Formula & Symmetry & Case & Theory & Remark & Result \\
\hline
ScTaO4 & C2/c & -3.6% biaxial strain in the (001) plane, other dimensions held & PBEsol & without LO-TO splitting & highest optical phonon frequency at Γ 856 cm^-1 \\
BaSr3O4 & Pm-3m & at 6 GPa & HSE06 & - & calculated band gap 3.69 eV \\